Computed values

Task: estimate the SCAN0 result for ScYAl2N4 [P2/m].
Answer: theoretical direct band gap 2.790 eV

Q: What does PBE0 give for tetragonal SrAgSCl [P4/nmm] (under uniaxial strain of +1.2% in the [001] direction)?
A: The theoretical direct band gap is 2.894 eV.

Q: What does HSE06 give for calcium titanate-type MgAl2O4 (under uniaxial strain of +0.75% in the [100] direction)?
A: The theoretical direct band gap is 7.096 eV.

Q: What does HSE06+D3(BJ) give for rhombohedral InS [R-3m] ((0001) in-plane biaxial strain of -2%)?
A: The theoretical direct band gap is 2.036 eV.
In the lab, unstrained InS (β, orthorhombic) shows a smallest direct gap of 2.58 eV.